Simulation summary

According to r²SCAN+U, BiIrNiO6 (space group P4_2nm, #102) (calculated at 600 K) has a cutoff frequency for 50% of the phonon heat transport in 100 nm grains of 75 cm⁻¹ and a cutoff frequency for 90% of the phonon heat transport in 100 nm grains of 162 cm⁻¹.